First-principles data

[r²SCAN] dilithium oxalate in P2₁/c, monoclinic: density = 2.27 g/cm³, energy above competing phases = 65 meV/atom, cohesive energy = 5.43 eV/atom
[GGA-PBE] tantalum tungsten iridium germanide (Ta₂WIr₃Ge₃) in Imm2, orthorhombic: density = 13.74 g/cm³, cohesive energy = 6.81 eV/atom, states at Fermi level = 0.65 per eV per atom
[r2SCAN+D4] IrSeI in C2/m, monoclinic: density = 8.61 g/cm³
[r²SCAN] calcium technetium oxide (CaTcO₃) in R3̄c, rhombohedral: density = 5.29 g/cm³, cohesive energy = 5.78 eV/atom
[GGA-PBE] sodium beryllium arsenide (NaBeAs) in P6₃/mmc, hexagonal: density = 3.10 g/cm³, energy above competing phases = -111 meV/atom, cohesive energy = 2.99 eV/atom; vs expt.: density 3.16 g/cm³ (Ni2In type, directly measured density)
[r²SCAN] gadolinium chromium carbide (GdCrC₂) in P6₃/mmc, hexagonal: density = 7.90 g/cm³, energy above competing phases = 87 meV/atom, cohesive energy = 5.89 eV/atom, states at Fermi level = 0.35 per eV per atom
[r²SCAN] scandium manganese silicide (Sc₂MnSi₂) in P4/mbm, tetragonal: density = 3.89 g/cm³, energy above competing phases = 21 meV/atom, cohesive energy = 4.86 eV/atom, states at Fermi level = 0.42 per eV per atom
[r2SCAN+rVV10] mercuric bromoiodide in P2₁, monoclinic: density = 5.93 g/cm³, cohesive energy = 1.61 eV/atom
[GGA-PBE] titanium tantalum boride (Ti₂TaB₆) in R3̄m, rhombohedral: density = 7.18 g/cm³, energy above competing phases = -17 meV/atom, cohesive energy = 7.21 eV/atom, states at Fermi level = 0.23 per eV per atom
[r²SCAN] NaAgBi2S4 in Imma: density = 6.10 g/cm³, energy above competing phases = 10 meV/atom, cohesive energy = 3.13 eV/atom
[r²SCAN] Li2FeO3 in Fdd2: density = 3.90 g/cm³, energy above competing phases = 10 meV/atom, cohesive energy = 4.61 eV/atom
[r²SCAN] barium titanium trisulfide in P6₃/mmc, hexagonal: density = 4.06 g/cm³, energy above competing phases = 22 meV/atom, cohesive energy = 5.05 eV/atom, states at Fermi level = 0.02 per eV per atom